Calculated properties

We ran r2SCAN+U on Fe2Mo3O12 in Ia-3d, no. 230 and found that its ρ is 3.77 g/cm^3 and its E_compound − E_competing phases is 60 meV per atom.
When CaNi12Ge3As4 in P-6 is calculated with PBEsol, the ρ is 7.71 g/cm^3, the E_compound − E_competing phases is 67 meV per atom and the N(EF) is 0.42 per eV per atom.
We ran r2SCAN+rVV10 on Ba32Ga12O in P1, no. 1 and found that its ρ is 4.74 g/cm^3, its E_compound − E_competing phases is 16 meV per atom, its E_coh is 2.84 eV per atom and its N(EF) is 0.48 per eV per atom.
When SrO2 in C2/c is calculated with r2SCAN, the ρ is 4.52 g/cm^3, the E_compound − E_competing phases is -105 meV per atom and the E_coh is 4.57 eV per atom. As measured, SrO2 (tetragonal, I4/mmm) has a density of 4.7 g/cm³.